Simulation summary

Within r²SCAN, C4Hf2NbTa (I-4m2) is found to have an elastic shear modulus of 215 GPa and a tensile modulus of 516 GPa.
Within r2SCAN+rVV10, D019 WIr3 (P63/mmc) is found to have an elastic shear modulus of 218 GPa and a tensile modulus of 551 GPa.
NaSc8TaW3C9F6 (Cm) was studied in r²SCAN, where its elastic shear modulus equals 66 GPa and its tensile modulus equals 158 GPa.
BaN8OSi6 (Imm2) was studied in r²SCAN, where its elastic shear modulus equals 110 GPa and its tensile modulus equals 274 GPa.
Within PBEsol, Ba2NNb2O5 (P4/mmm) is found to have an elastic shear modulus of 110 GPa and a tensile modulus of 276 GPa.
O10Sm2Th2U (R-3m) was studied in r²SCAN, where its elastic shear modulus equals 84 GPa and its tensile modulus equals 218 GPa.
Within r2SCAN+rVV10, InMoNbO7 (P2_1/m) is found to have an elastic shear modulus of 44 GPa and a tensile modulus of 113 GPa.
Within PBEsol, LiNPd2Zr3 (Fd-3m) is found to have an elastic shear modulus of 64 GPa and a tensile modulus of 169 GPa.
Within r²SCAN, Be2Mo (I4/mmm) is found to have an elastic shear modulus of 74 GPa and a tensile modulus of 196 GPa.
Within r²SCAN, MoIr5Pt3 (P42/mcm) is found to have an elastic shear modulus of 167 GPa and a tensile modulus of 427 GPa.
Within r²SCAN, Al3HgLiO12Si3 (P-1) is found to have an elastic shear modulus of 76 GPa and a tensile modulus of 193 GPa.
ordered Ta0.5Nb0.5C (P6_3/mmc) was studied in r²SCAN, where its elastic shear modulus equals 210 GPa and its tensile modulus equals 518 GPa.
AlF12LiSn2 (P-1) was studied in r²SCAN, where its elastic shear modulus equals 34 GPa and its tensile modulus equals 72 GPa.
Within LDA, ordered W0.5Mo0.5Re (Fm-3m) is found to have an elastic shear modulus of 139 GPa and a tensile modulus of 368 GPa.
Ge2SiO6 (P42/mnm) was studied in r²SCAN, where its elastic shear modulus equals 170 GPa and its tensile modulus equals 423 GPa.
HgTiTeO6 (P312) was studied in r2SCAN+rVV10, where its elastic shear modulus equals 33 GPa and its tensile modulus equals 91 GPa.
Bi2N6Zr9 (P-62m) was studied in r²SCAN, where its elastic shear modulus equals 79 GPa and its tensile modulus equals 203 GPa.
Li6MgPZn (P3m1) was studied in r²SCAN, where its elastic shear modulus equals 14 GPa and its tensile modulus equals 37 GPa.
Within r²SCAN, N2O3Si3 (Cc) is found to have an elastic shear modulus of 76 GPa and a tensile modulus of 192 GPa.
HfN3Sc2 (P-3m1) was studied in r²SCAN, where its elastic shear modulus equals 175 GPa and its tensile modulus equals 420 GPa.
Within r2SCAN+U, CaLaNiTaO6 (P21) is found to have an elastic shear modulus of 76 GPa and a tensile modulus of 197 GPa.
Within r²SCAN, cubic perovskite O3RbTa is found to have an elastic shear modulus of 138 GPa and a tensile modulus of 339 GPa.
As3FrTh2 (P-3m1) was studied in r2SCAN+rVV10, where its elastic shear modulus equals 26 GPa and its tensile modulus equals 68 GPa.
Within r²SCAN, ScNb2Al3 (Cmmm) is found to have an elastic shear modulus of 60 GPa and a tensile modulus of 155 GPa.
AlSbO4 (P21212) was studied in r2SCAN+rVV10, where its elastic shear modulus equals 128 GPa and its tensile modulus equals 323 GPa.
GeIn2N4Zn (I-42m) was studied in r²SCAN, where its elastic shear modulus equals 72 GPa and its tensile modulus equals 187 GPa.
V2W (Fmmm) was studied in r²SCAN, where its elastic shear modulus equals 77 GPa and its tensile modulus equals 208 GPa.
Within r²SCAN, N2O6Ti7 (Fm-3m) is found to have an elastic shear modulus of 119 GPa and a tensile modulus of 304 GPa.
K5Pd7Sc5Te19 (P3m1) was studied in r2SCAN+rVV10, where its elastic shear modulus equals 23 GPa and its tensile modulus equals 60 GPa.
Sr2Bi2O4Se (I4/mmm) was studied in r2SCAN+rVV10, where its elastic shear modulus equals 25 GPa and its tensile modulus equals 63 GPa.
Ba5Ho8Mn4O21 (I4/m) was studied in r2SCAN+U, where its elastic shear modulus equals 63 GPa and its tensile modulus equals 162 GPa.
Within r2SCAN+U, Ba10CoMo9O40 (I-4) is found to have an elastic shear modulus of 25 GPa and a tensile modulus of 66 GPa.